According to r2SCAN+rVV10, a free-standing (0001) film of 7 cation layers cut from wurtzite (P63mc) ZnO (2×2 cell, with 2 × (OH⁻ added on the positive face and H⁺ added on the negative face) per 36 Å² cell) (remark: not checked against measurements) has a mean bond length in cation layer 1 (counted from the polarization's positive face) of 2.029 Å, a mean bond length in cation layer 2 (counted from the polarization's positive face) of 1.974 Å, a mean bond length in cation layer 3 (counted from the polarization's positive face) of 1.971 Å, a mean bond length in cation layer 4 (counted from the polarization's positive face) of 1.971 Å, a mean bond length in cation layer 5 (counted from the polarization's positive face) of 1.971 Å and a mean bond length in cation layer 6 (counted from the polarization's positive face) of 1.972 Å.